Simulation summary

At the hybrid DFT (HSE06) level, Al-site Co in aluminum nitride (charge state -2, total spin 1, approximate point group C1) shows a net spin magnetization summed over all Al sites of -0.01 electrons, a net spin magnetization summed over all Co sites of 1.94 electrons and a net spin magnetization summed over all N sites of 0.06 electrons.
At the hybrid DFT (HSE06) level, a pair made of O-site Cl and Al-site Zr in corundum (alumina) (charge state +1, total spin 1/2, approximate point group C1) shows a net spin magnetization summed over all Al sites of 0.04 electrons, a net spin magnetization summed over all Cl sites of 0.05 electrons, a net spin magnetization summed over all O sites of 0.23 electrons and a net spin magnetization summed over all Zr sites of 0.68 electrons.